DFT results

r²SCAN+U run on AgNiF₆ [#14] finished: single-axis rms displacement u_rms (Ag, 298 K) = 0.078 angstrom, single-axis rms displacement u_rms (Ni, 298 K) = 0.077 angstrom, single-axis rms displacement u_rms (F, 298 K) = 0.112 angstrom
r²SCAN+rVV10 run on kermesite (antimony oxysulfide) finished: single-axis rms displacement u_rms (Sb, 298 K) = 0.115 angstrom, single-axis rms displacement u_rms (O, 298 K) = 0.122 angstrom, single-axis rms displacement u_rms (S, 298 K) = 0.118 angstrom
r²SCAN run on Sr2LaRuO6 [P21/c] finished: single-axis rms displacement u_rms (Sr, 298 K) = 0.094 angstrom, single-axis rms displacement u_rms (La, 298 K) = 0.076 angstrom, single-axis rms displacement u_rms (Ru, 298 K) = 0.059 angstrom, single-axis rms displacement u_rms (O, 298 K) = 0.099 angstrom
r²SCAN run on Ho₂CuB₄O₁₀ [#14] finished: single-axis rms displacement u_rms (Ho, 298 K) = 0.058 angstrom, single-axis rms displacement u_rms (Cu, 298 K) = 0.067 angstrom, single-axis rms displacement u_rms (B, 298 K) = 0.060 angstrom, single-axis rms displacement u_rms (O, 298 K) = 0.065 angstrom
r²SCAN run on GaCr₄Se₈ [#216] finished: single-axis rms displacement u_rms (Ga, 298 K) = 0.098 angstrom, single-axis rms displacement u_rms (Cr, 298 K) = 0.107 angstrom, single-axis rms displacement u_rms (Se, 298 K) = 0.102 angstrom
r²SCAN run on Ca₆Sn₂NH [#225] finished: single-axis rms displacement u_rms (Ca, 298 K) = 0.110 angstrom, single-axis rms displacement u_rms (Sn, 298 K) = 0.094 angstrom, single-axis rms displacement u_rms (N, 298 K) = 0.085 angstrom, single-axis rms displacement u_rms (H, 298 K) = 0.164 angstrom
r²SCAN run on MgZn₂TeO₆ [#15] finished: single-axis rms displacement u_rms (Mg, 298 K) = 0.090 angstrom, single-axis rms displacement u_rms (Zn, 298 K) = 0.092 angstrom, single-axis rms displacement u_rms (Te, 298 K) = 0.067 angstrom, single-axis rms displacement u_rms (O, 298 K) = 0.091 angstrom
r²SCAN run on Ba₅Er₈Zn₄O₂₁ [#87] finished: single-axis rms displacement u_rms (Ba, 298 K) = 0.081 angstrom, single-axis rms displacement u_rms (Er, 298 K) = 0.062 angstrom, single-axis rms displacement u_rms (Zn, 298 K) = 0.072 angstrom, single-axis rms displacement u_rms (O, 298 K) = 0.082 angstrom
r²SCAN run on sodium hydrogen sulfide [#11] finished: single-axis rms displacement u_rms (Na, 298 K) = 0.175 angstrom, single-axis rms displacement u_rms (H, 298 K) = 0.252 angstrom, single-axis rms displacement u_rms (S, 298 K) = 0.149 angstrom
r²SCAN+rVV10 run on Hg3ZrSe2Cl6 [P21/c] finished: single-axis rms displacement u_rms (Hg, 298 K) = 0.167 angstrom, single-axis rms displacement u_rms (Zr, 298 K) = 0.124 angstrom, single-axis rms displacement u_rms (Se, 298 K) = 0.146 angstrom, single-axis rms displacement u_rms (Cl, 298 K) = 0.170 angstrom
r²SCAN run on tantalum arsenide [#109] finished: single-axis rms displacement u_rms (Ta, 298 K) = 0.053 angstrom, single-axis rms displacement u_rms (As, 298 K) = 0.056 angstrom
r²SCAN run on kosnarite (potassium zirconium phosphate) finished: single-axis rms displacement u_rms (K, 298 K) = 0.202 angstrom, single-axis rms displacement u_rms (Zr, 298 K) = 0.067 angstrom, single-axis rms displacement u_rms (P, 298 K) = 0.074 angstrom, single-axis rms displacement u_rms (O, 298 K) = 0.121 angstrom
r²SCAN+U run on sodium manganese pyrophosphate [#2] finished: single-axis rms displacement u_rms (Na, 298 K) = 0.162 angstrom, single-axis rms displacement u_rms (Mn, 298 K) = 0.090 angstrom, single-axis rms displacement u_rms (P, 298 K) = 0.085 angstrom, single-axis rms displacement u_rms (O, 298 K) = 0.128 angstrom
r²SCAN run on bcc tantalum metal finished: single-axis rms displacement u_rms (Ta, 298 K) = 0.074 angstrom
r²SCAN run on KScHBP₂O₉ [#2] finished: single-axis rms displacement u_rms (K, 298 K) = 0.132 angstrom, single-axis rms displacement u_rms (Sc, 298 K) = 0.078 angstrom, single-axis rms displacement u_rms (H, 298 K) = 0.208 angstrom, single-axis rms displacement u_rms (B, 298 K) = 0.084 angstrom, single-axis rms displacement u_rms (P, 298 K) = 0.075 angstrom, single-axis rms displacement u_rms (O, 298 K) = 0.101 angstrom
r²SCAN run on La₃WO₆Cl₃ [#176] finished: single-axis rms displacement u_rms (La, 298 K) = 0.074 angstrom, single-axis rms displacement u_rms (W, 298 K) = 0.059 angstrom, single-axis rms displacement u_rms (O, 298 K) = 0.082 angstrom, single-axis rms displacement u_rms (Cl, 298 K) = 0.096 angstrom
r²SCAN run on GdTa3O9 [C2/m] finished: single-axis rms displacement u_rms (Gd, 298 K) = 0.069 angstrom, single-axis rms displacement u_rms (Ta, 298 K) = 0.055 angstrom, single-axis rms displacement u_rms (O, 298 K) = 0.076 angstrom
r²SCAN run on Er₄Rh₇Sb₆ [#229] finished: single-axis rms displacement u_rms (Er, 298 K) = 0.084 angstrom, single-axis rms displacement u_rms (Rh, 298 K) = 0.080 angstrom, single-axis rms displacement u_rms (Sb, 298 K) = 0.071 angstrom
r²SCAN+rVV10 run on MgZnTeSe [R3m] finished: single-axis rms displacement u_rms (Mg, 298 K) = 0.125 angstrom, single-axis rms displacement u_rms (Zn, 298 K) = 0.126 angstrom, single-axis rms displacement u_rms (Te, 298 K) = 0.110 angstrom, single-axis rms displacement u_rms (Se, 298 K) = 0.114 angstrom
r²SCAN+rVV10 run on SrAl₂Se₂S₂ [#66] finished: single-axis rms displacement u_rms (Sr, 298 K) = 0.114 angstrom, single-axis rms displacement u_rms (Al, 298 K) = 0.099 angstrom, single-axis rms displacement u_rms (Se, 298 K) = 0.103 angstrom, single-axis rms displacement u_rms (S, 298 K) = 0.103 angstrom
r²SCAN run on Nd(OH)2Cl [P21/m] finished: single-axis rms displacement u_rms (Nd, 298 K) = 0.080 angstrom, single-axis rms displacement u_rms (O, 298 K) = 0.093 angstrom, single-axis rms displacement u_rms (H, 298 K) = 0.168 angstrom, single-axis rms displacement u_rms (Cl, 298 K) = 0.110 angstrom
r²SCAN run on Na₂Mg(CO₃)₂ [#148] finished: single-axis rms displacement u_rms (Na, 298 K) = 0.120 angstrom, single-axis rms displacement u_rms (Mg, 298 K) = 0.083 angstrom, single-axis rms displacement u_rms (C, 298 K) = 0.082 angstrom, single-axis rms displacement u_rms (O, 298 K) = 0.105 angstrom
r²SCAN run on BaCu2Se2 [I4/mmm] finished: single-axis rms displacement u_rms (Ba, 298 K) = 0.125 angstrom, single-axis rms displacement u_rms (Cu, 298 K) = 0.161 angstrom, single-axis rms displacement u_rms (Se, 298 K) = 0.111 angstrom
r²SCAN+rVV10 run on CdAlBiTe [#160] finished: single-axis rms displacement u_rms (Cd, 298 K) = 0.154 angstrom, single-axis rms displacement u_rms (Al, 298 K) = 0.126 angstrom, single-axis rms displacement u_rms (Bi, 298 K) = 0.120 angstrom, single-axis rms displacement u_rms (Te, 298 K) = 0.128 angstrom